An O atom (bonded to 2 Ga and 1 Zn at 1.83 to 1.97 Å) in amorphous InGaZnO4 (cooled at 270 K/ps) (defect-free, quenched sample 4) was studied in HSE06 on r2SCAN geometries (remark: such values missed their lab check; a learned potential made the glass), where its ¹⁷O C_Q equals 6.16 MHz.